Calculated properties

Formula	Space group	System	Functional	Remark	Total spin moment per cell [Bohr magnetons]	Maximum site-projected spin moment [Bohr magnetons]
YLuO3	P3m1	Zr substituting for Lu (site 1 of 3), 11.1% Zr	PBE	-	1	0.466
rhombohedral barium titanate	-	substitutional lanthanum on the barium site (La_Ba), 25% La substitution	revPBE	doubtful	0.252	0.051